Calculated properties

FePd2Au (P4/mmm)
functional: r²SCAN
calculated fundamental gap including spin–orbit effects: 0.00 eV

Pd2Cu3Ag (P4/mmm)
functional: r²SCAN
imaginary dielectric function ε_2 (interband only) at 0.5 eV: 17
imaginary dielectric function ε_2 (interband only) at 0.75 eV: 40
imaginary dielectric function ε_2 (interband only) at 1 eV: 46
imaginary dielectric function ε_2 (interband only) at 1.25 eV: 32
imaginary dielectric function ε_2 (interband only) at 1.5 eV: 22
imaginary dielectric function ε_2 (interband only) at 2 eV: 15

KWO(P2O7) (P2_1/c)
functional: r2SCAN+U
formation energy from the elements: -2.43 eV per atom

KMo2O2Cl7 (C2/c)
functional: r2SCAN+U+rVV10
elastic constant C44: 9.0 GPa
elastic constant C55: 6.8 GPa
elastic constant C66: 3.6 GPa
elastic constant C15: -0.4 GPa
elastic constant C25: -1.4 GPa
elastic constant C35: -3.1 GPa

Pd5SbSe (P4/mmm)
functional: r²SCAN
width of the photon-energy range with hyperbolic dispersion: 0.00 eV
average interband contribution to Im(ε) in the 800–2500 nm range: 30

Mg2ZnSn2 (Ibam)
functional: r²SCAN
mean Mg Bader volume: 7.7 Å^3
mean Zn Bader volume: 20.6 Å^3
mean Sn Bader volume: 39.2 Å^3

Ag2InPaI8 (P-1)
functional: r2SCAN+rVV10
V/N: 40.1 Å³/atom

TlHgSbCl6 (P-31c)
functional: r2SCAN+rVV10
V/N: 30.8 Å³/atom